First-principles data

r2SCAN+rVV10 run on α-cristobalite SiO2(101) with 4.9 NH2 per nm², etch step (*O)3SiF + HF(g) + NH3(g) → (*O)2SiF2 + *OH + NH3(g) (HF breaking the Si-O back bond, with NH3 as the proton's relay), A_cell = 1.63 nm² (remark: not checked against measurements; a better way to the gas may need less; the surface is metastable, as it has a lower form) finished: energy required to desorb the volatile reaction product = 0.45 eV